Simulation summary

an isolated pair of neutral Xe and W atoms, lowest electronic state found, spin-unrestricted by scalar-relativistic PBE0 (remark: unlike r2SCAN's) → net number of unpaired spins at a separation of 0.6 Å 2, net number of unpaired spins at a separation of 2.2 Å 4